First-principles data

We ran DD-PBE0 on HSE06 geometries on the point defect Os$_{\mathrm{Ga}}$ in zinc-blende GaP (charge 0, spin 1/2, about C3v symmetry, nucleus: P with 1 Os at 2.30 Å and 3 Ga at 2.37 Å, 2.3 Å from the atom with the most spin) (remark: the isotropic part lacks core polarization) and found that its isotropic ³¹P hyperfine coupling constant is 88.2 MHz and its ³¹P anisotropic hyperfine coupling constant b (A∥ = a + 2b) is 30.0 MHz.